Computed values

- Nb₃Ru₅B₂ in P4/mbm: r2SCAN meta-GGA volume 13 Å³/atom
- TaAs₂ (tantalum diarsenide) in Immm: r2SCAN meta-GGA volume 18 Å³/atom